DFT results

Calculations on a neutral S vacancy (V_{S}) (next to 1 Cd, 2 Hg and 1 Zn) in Cd2HgZnS4 [P1] (32-atom cell) with HSE12s yield a calculated widest band gap in the vicinity of the Fermi level of 2.323 eV and a calculated HOMO-LUMO gap of 2.323 eV.
With HSEsol, we obtain for NbSe2ICl [P-1] a calculated widest band gap in the vicinity of the Fermi level of 1.748 eV and a calculated HOMO-LUMO gap of 1.748 eV.
Calculations on a neutral Se-on-In antisite (Se_{In}) (site 7 of 8) in a sheet of In8Te2Se3S3 (32-atom cell) with HSE06 (remark: doubtful: the cell, or its vacuum, may be too small for this result) yield a calculated widest band gap in the vicinity of the Fermi level of 1.362 eV and a calculated HOMO-LUMO gap of 1.362 eV.
Calculations on ScGaO3 [R3] with HSE06 yield a calculated widest band gap in the vicinity of the Fermi level of 5.807 eV and a calculated HOMO-LUMO gap of 5.807 eV.